DFT results

When the (110) surface of BaAu2O4 in I41/a is calculated with r²SCAN (remark: may be polar), the γ_surf is 1.39 J/m².
When a (111)-oriented Fe6Ga2B surface in Fm-3m, #225 is calculated with r²SCAN, the γ_surf is 1.80 J/m².
When a (110)-oriented ScNi6Zn6 surface in Immm, #71 (spin polarization neglected) is calculated with r²SCAN, the γ_surf is 1.68 J/m².
We ran r²SCAN+rVV10 on a (100)-oriented monoclinic SrBiO3 surface and found that its γ_surf is 0.87 J/m².
When the (112) surface of SrMg6In2 in P4/mmm is calculated with r²SCAN, the γ_surf is 0.67 J/m².
We ran r²SCAN+rVV10 on the (11-22) surface of Pd2SnTe in P-6m2 and found that its γ_surf is 1.00 J/m².
When a (100)-oriented Sc3SnO surface in P4/mbm, #127 is calculated with r²SCAN, the γ_surf is 1.29 J/m².
When a (11-20)-oriented Ta7Ru6B8 surface in P6/m, #175 is calculated with r²SCAN+rVV10, the γ_surf is 3.57 J/m².
When the (100) surface of MgCuZn in Imma is calculated with r²SCAN, the γ_surf is 1.41 J/m².
When the (102) surface of BaNd2ZnO5 in I4/mcm is calculated with r²SCAN+rVV10, the γ_surf is 1.34 J/m².
When a (001)-oriented Zr2SiAsTe2 surface in P-4m2, #115 is calculated with r²SCAN, the γ_surf is 0.06 J/m².
When a (10-14)-oriented Sc8Ti9SnB36 surface in R-3m, #166 is calculated with r²SCAN, the γ_surf is 2.87 J/m².
When a (201)-oriented TbNi4Si surface in Cmmm, #65 (spin polarization neglected) is calculated with r²SCAN, the γ_surf is 2.05 J/m².
We ran r²SCAN on a (210)-oriented Mg2Cd2TeSe3 surface in C2, #5 and found that its γ_surf is 0.41 J/m².
We ran r²SCAN on a (201)-oriented brannerite CdV2O6 surface and found that its γ_surf is 0.69 J/m².
When a (10-1)-oriented Mn16TiSi15O48 surface in P1, #1 is calculated with r²SCAN, the γ_surf is 0.85 J/m².
We ran r²SCAN on a (001)-oriented Ag2HgSiS4 surface in I-42m, #121 and found that its γ_surf is 0.31 J/m².
When a (015)-oriented Sr2Rh3P3 surface in Immm, #71 is calculated with r²SCAN, the γ_surf is 0.75 J/m².
When the (110) surface of Li4TaO5 in I4/m is calculated with GGA-PBEsol, the γ_surf is 0.50 J/m².
When a (111)-oriented Co5Ir2 surface in C2/m, #12 is calculated with r²SCAN, the γ_surf is 2.40 J/m².
When a (11-20)-oriented Mg2ZnP2 surface in P3m1, #156 is calculated with r²SCAN, the γ_surf is 0.88 J/m².
When a (111)-oriented pyrochlore Gd2Zr2O7 surface is calculated with r²SCAN (remark: may be polar), the γ_surf is 1.50 J/m².
We ran r²SCAN on the (013) surface of ScZrGe4 in Amm2 and found that its γ_surf is 1.23 J/m².
When a (105)-oriented CaMnFeGe2 surface in I-4m2, #119 is calculated with r²SCAN, the γ_surf is 1.14 J/m².
When a (011)-oriented NaGaCl4 surface in P212121, #19 is calculated with r²SCAN+rVV10, the γ_surf is 0.18 J/m².
We ran r²SCAN on a (401)-oriented Fe5Co4Ge surface in C2/m, #12 and found that its γ_surf is 2.55 J/m².
When the (001) surface of Cu2HgSnTe2Se2 in C2 is calculated with r²SCAN+rVV10, the γ_surf is 0.47 J/m².
When a (101)-oriented LiYI4 surface in P2/m, #10 is calculated with r²SCAN, the γ_surf is 0.09 J/m².
When a (10-11)-oriented ZnHfN2 surface in P3m1, #156 is calculated with r²SCAN+rVV10, the γ_surf is 1.75 J/m².
We ran r²SCAN on the (51-1) surface of Mg8Hg4Zn4SeS15 in Cm and found that its γ_surf is 0.52 J/m².
We ran r²SCAN on a (01-12)-oriented Ag8Ga7CrO16 surface in R-3m, #166 and found that its γ_surf is 0.85 J/m².
When a (001)-oriented BaSi7P10 surface in P1, #1 is calculated with r²SCAN, the γ_surf is 0.82 J/m².